| Formula | Symmetry | System | Functional | Remark | Surface energy [J/m2] |
|---|---|---|---|---|---|
| orthorhombic MgGeN2 | - | (210) surface plane | DFT (r2SCAN) | may be polar | 2.05 |
| tetragonal Hf2Al | I4/mcm | (001) surface plane | DFT (r2SCAN) | - | 2.08 |
| half-Heusler MgCuBi | - | (331) surface plane | DFT (r2SCAN) | - | 0.75 |
| Hf5N2 | C2/c | (112) surface | DFT (r2SCAN) | - | 2.06 |
| triclinic Cu19Sn16 | P1 | (110) surface plane | DFT (r2SCAN) | - | 0.86 |
| rhombohedral Sc2AsTe | R-3m | (10-17) surface plane | DFT (r2SCAN) | - | 0.73 |
| Ba2Nb2O7 | Cmcm | (010) surface | DFT (r2SCAN) | - | 0.31 |
| tetragonal Li2PbGeS4 | I-42m | (101) surface plane | r²SCAN+rVV10 | perhaps lowered by a distortion | 0.87 |
| orthorhombic ScTe5 | Cmcm | (021) surface plane | r²SCAN+rVV10 | - | 0.25 |
| triclinic Mg6Ni | P-1 | (001) surface plane, NSP calculation | DFT (r2SCAN) | - | 0.82 |
| triclinic C4P2F12 | P-1 | (-111) surface plane | r²SCAN+rVV10 | - | 0.10 |
| tetragonal MgCd4S5 | I-4 | (132) surface plane | r²SCAN+rVV10 | - | 0.62 |
| cubic Fe6NiGaN2 | Fm-3m | (311) surface plane | DFT (r2SCAN) | - | 1.73 |
| monoclinic Zn3SeS2 | Cc | (13-3) surface plane | r²SCAN+rVV10 | - | 0.64 |
| Sc5In | Cmmm | (100) surface | DFT (r2SCAN) | - | 1.26 |
| orthorhombic LaAgAl2 | Cmcm | (130) surface plane | DFT (r2SCAN) | - | 1.15 |
| triclinic Cd15Be8RuO24 | P1 | (-111) surface plane | DFT (r2SCAN) | may be polar | 0.86 |
| tetragonal Zr2Zn2In | P4/mbm | (111) surface plane | DFT (r2SCAN) | perhaps lowered by a distortion | 1.68 |
| triclinic BaRhHf7O16 | P1 | (001) surface plane | DFT (r2SCAN) | may be polar | 1.31 |
| hexagonal Er3CuAu2Al3 | P-62m | (11-21) surface plane | DFT (r2SCAN) | - | 1.36 |
| rhombohedral Sc8CN3 | R-3m | (01-15) surface plane | r²SCAN+rVV10 | - | 1.68 |
| hexagonal GaHf3N2 | P6_3/mmc | (10-11) surface plane | r²SCAN+rVV10 | - | 2.22 |
| hexagonal HfRe2 | P6_3/mmc | (10-11) surface plane | DFT (r2SCAN) | - | 3.16 |
| monoclinic Zn2WO4 | C2/c | (22-1) surface plane | DFT (r2SCAN) | - | 0.39 |